GeZn2PSb in P4mm (at 1.5 GPa) was studied in GGA-PBEsol, where its density of electronic states g(E) within roughly 0.2 eV on either side of the Fermi level equals 0.335 states/eV per atom.

Within GGA-PBEsol, RuNbO4 in Cmmm ((100) biaxial strain, ε∥ = +2.4%, ε⊥ = 0) is found to have a density of electronic states g(E) within roughly 0.2 eV on either side of the Fermi level of 0.664 states/eV per atom, a spin polarization near EF of -13.92 %, a max. atomic spin moment ms of 0.226 μ_B, a strain energy of 23.34 meV/atom and a half-trace of the in-plane stress tensor (compression negative) of 13.65 GPa.

Within r2SCAN meta-GGA, a freestanding sheet of ZrVS4 is found to have a density of electronic states g(E) within roughly 0.2 eV on either side of the Fermi level of 0.312 states/eV per atom, a spin polarization near EF of 96.65 % and a max. atomic spin moment ms of 1.123 μ_B.

In3Ga2AsSb4 in R3m was studied in vdW-DF-cx (remark: doubtful), where its density of electronic states g(E) within roughly 0.2 eV on either side of the Fermi level equals 0.069 states/eV per atom.

Within PBE+D3, Ba3Mg2Bi3 in P-4m2 (remark: doubtful: the average over energy may be far from the value at the Fermi level itself, and can even change the other way) is found to have a density of electronic states g(E) within roughly 0.2 eV on either side of the Fermi level of 0.386 states/eV per atom.

La2MnAlSe6 in P4/mmm was studied in GGA-PBEsol (remark: doubtful), where its density of electronic states g(E) within roughly 0.2 eV on either side of the Fermi level equals 0.170 states/eV per atom, its spin polarization near EF equals 4.26 % and its max. atomic spin moment ms equals 3.318 μ_B.

Within GGA-PBE, Sn2Pb3Si3 in R3m (+1% biaxial strain in the (0001) plane) is found to have a density of electronic states g(E) within roughly 0.2 eV on either side of the Fermi level of 0.143 states/eV per atom, a strain energy of 1.755 meV/atom and a half-trace of the in-plane stress tensor (compression negative) of 0.831 GPa.

IrFeCTe in Pmn2_1 was studied in GGA-PBE, where its density of electronic states g(E) within roughly 0.2 eV on either side of the Fermi level equals 0.582 states/eV per atom and its max. atomic spin moment ms equals 1.508 μ_B.

Within GGA-PBEsol, Ti3InN4 in Pm-3m is found to have a density of electronic states g(E) within roughly 0.2 eV on either side of the Fermi level of 0.461 states/eV per atom, a polycrystalline shear modulus in the Voigt-Reuss-Hill approximation of 141.7 GPa, a Young's modulus (Voigt–Reuss–Hill average) of 359.5 GPa, a C11 of 451.7 GPa, a C12 of 162.0 GPa and a C44 of 139.7 GPa.

Within GGA-PBE, stannite Cu2MnSnS4 in I-42m (+1.5% biaxial strain in the (100) plane, other dimensions held) (remark: doubtful) is found to have a density of electronic states g(E) within roughly 0.2 eV on either side of the Fermi level of 0.109 states/eV per atom and a spin polarization near EF of 18.97 %.

Within AM05, NaHg3 in Pm-3m is found to have a density of electronic states g(E) within roughly 0.2 eV on either side of the Fermi level of 0.287 states/eV per atom, a νH of 0.361, a polycrystalline longitudinal elastic wave velocity vl of 2.817 km s⁻¹, a polycrystalline transverse sound velocity of 1.312 km s⁻¹ and a Debye temperature (elastic) of 161.8 K.

HfTiSi2 in P2_1/m (+2.4% isotropic strain within the (001) plane) was studied in WC, where its density of electronic states g(E) within roughly 0.2 eV on either side of the Fermi level equals 0.295 states/eV per atom.